| formula | space group | theory | result |
|---|---|---|---|
| RuSi2 (ruthenium silicide) | Fm-3m, cubic | rSCAN | average DOS within approximately ±0.2 eV of the Fermi level 0.706 states/eV per atom; average v_F 5.927 10⁵ m/s |
| Rb4V2O5 (rubidium vanadium oxide) | P21/c, monoclinic | PBE+U | largest on-site spin moment 1.860 Bohr magnetons |